H3PO4-assisted aqueous reaction of H2O with the ring cluster Si(NH2)2NH(SiH2NH) (a model of silicon nitride) that breaks the Si–N bond of Si(NH2)2-NH, explicit solvation by 3 further H2O, 1 mol dm⁻³ etchant, by an associative mechanism
functional: ωB97M-V/SMD//B3LYP-D4
remark: this method missed its lab check
G_rel of the 4th intermediate (adduct, 25 °C, separated reactants as reference): -71.2 kJ/mol
Gibbs energy at 25 °C of the sixth reaction intermediate (adduct) minus that of the separated reactants: -85.0 kJ/mol
G_rel of the 6th TS (Si–N bond scission, T = 25 °C, zero at separated reactants): -83.0 kJ/mol